compound & symmetry & case & functional & remark & result \\
\hline
RuCo2Ni2Al5 & P4mm & (110) surface, 6.2 Å film & PBEsol & - & mean distance to the nearest neighbour 2.435 Å; distance between the film's outermost nuclei 4.251 Å; shortest distance between two atoms 2.344 Å \\
CsRbAg2SSe & Pm & - & PBEsol & doubtful: it relaxed to a cell whose proportions differ from the given one's by over 8% & hole mass (harmonic mean over directions) 1.232 m_e \\
Ag5F4Br & I4/m & (100) surface, 11.7 Å film & HSEsol & - & calculated band gap 1.74 eV \\
tetragonal TiPt$_2$Cu (1 1 0) surface & P4/mmm & 6.8 Å film & HSE06 & - & work function 4.86 eV \\
monoclinic LiTlZnSe$_2$ (0 1 0) surface & C2/m & 8.3 Å film & PBEsol & - & electron affinity 3.08 eV \\
hexagonal Sc$_2$Fe$_3$Al (10$\bar{1}$0) surface & P6$_3$/mmc & 12.9 Å film & HSE06 & - & density of states within about 0.2 eV of the Fermi level 0.458 states/eV per atom; spin polarisation near the Fermi level -4.17 %; largest spin moment on one atom 2.936 μB \\
orthorhombic strontium trisulfide (SrS$_3$) & Aea2 & (1 0 0) face, 13.5 Å film & PBEsol & - & electron affinity 3.49 eV \\
tetragonal LuFe$_4$Al$_8$ & I4/mmm & neutral Al$_{Fe}$ center, 26-atom cell, from the pure elements & PET-OMat-S (machine-learned potential) & - & formation energy 0.78 eV \\
cubic ordered W$_{0.875}$Mo$_{0.125}$ & Im$\bar{3}$m & - & BEEF-vdW & - & density of states within about 0.4 eV of the Fermi level 0.489 states/eV per atom \\
hexagonal LaTaSi$_3$ (11$\bar{2}$0) surface & P6$_3$/mmc & 6.2 Å film & PBEsol & - & calculated band gap 0.00 eV \\
tetragonal SrCo$_2$GeP & I4mm & Zn$_{Ge}$ center, 1 in 5 & PET-OMat-S (machine-learned potential) & - & substitution energy 0.85 eV \\
tetragonal HgInCl & I4/mmm & Pb$_{In}$ center, 1 in 10 & HSE06 & doubtful: it includes the strain energy of another functional's geometry & substitution energy 0.52 eV \\